We ran DFT (r2SCAN) on Cd substituting for Ag in AgCuIn2Te4 in I-42m (1 in 4) and found that its calculated HOMO-LUMO gap is 0.000 eV.

We ran hybrid DFT (HSE06) on a neutral Se vacancy (site 1 of 4) in WMoSe4 in R3m (24-atom cell, from the pure elements) (remark: doubtful: it includes the strain energy of another functional's geometry) and found that its defect formation enthalpy ΔHf is 3.24 eV.

When V4Mn7NiGa4 in P-43m is calculated with SevenNet-0 (machine-learned potential), the G_Hill is 35.80 GPa, the aggregate Young's modulus Y (VRH) is 100.1 GPa, the highest Gamma-point phonon wavenumber of the calculated cell is 257.7 cm-1, the VMn2Ga–VNi2Ga mixing energy (Fm-3m endmembers as reference) is -15.22 meV atom⁻¹, the Poisson's ratio (Hill) is 0.398 and the isotropic aggregate VP is 5.189 km/s.

We ran MS0 on TaNb2Ge2 in P4/mbm (remark: doubtful: it includes the strain energy of another functional's geometry) and found that its ΔHf is -0.48 eV/atom.

We ran DFT (LDA) on Hf3Nb3B4 in Amm2 (remark: doubtful: it includes the strain energy of another functional's geometry) and found that its ΔHf is -0.59 eV/atom.

When HoNi4Au in F-43m is calculated with DFT-PBEsol, the unit-cell parameter a is 6.854 Å. In the lab, it shows a = 6.999 Å (MgSnCu4 type, X-ray powder diffraction).

When neutral antisite iron on the cobalt sublattice (site 2 of 2) in Fe4Co3Ni in R-3m (supercell size: 32 atoms, reference: pure elements) is calculated with MACE-MPA-0 (machine-learned potential), the defect formation enthalpy ΔHf is 0.08 eV.

We ran hybrid DFT (HSE06) on neutral interstitial hydrogen in VRuCoSi3 in R3m (cell size N_atoms = 24) and found that its DOS within ~0.4 eV of EF is 0.349 states/eV per atom.

When silicon at the tin position in IrSn in P-3m1 (site fraction 1/18) is calculated with DFT (r2SCAN), the DOS within ~0.4 eV of EF is 0.358 states/eV per atom.

When the Pt8Ge (100) surface in I4/mmm (thickness t = 8.3 Å) is calculated with SCAN+rVV10, the vacuum work function is 5.32 eV.

When silicon at the arsenic position (site 1 of 2) in Ga4PAs2Sb in Pm (site fraction 1/8) is calculated with DFT (r2SCAN) (remark: doubtful), the substitution energy E_sub is 1.28 eV.

When Ca6Ta6W2N15Cl in R3m is calculated with r²SCAN+SOC, the DOS within ~0.4 eV of EF is 0.374 states/eV per atom.

We ran BLYP on CaRu2O6 in P-31m and found that its calculated HOMO-LUMO gap is 0.000 eV.

We ran DFT-PBEsol on InSn in Pmmn and found that its mean atomic volume is 26.1 A^3/atom.

We ran BLYP on Pt7Sb in Fm-3m and found that its DOS within ~0.4 eV of EF is 0.999 states/eV per atom.

We ran DFT (r2SCAN) on La3NiInSbS6 in P1 (middle dopant pair) (remark: not the ground state) and found that its shortest Sb–Sb distance is 2.917 Å.